LDA gives HfTa3C4 (C2/m) a N(E) within ~0.2 eV of E_F of 0.295 states/eV per atom.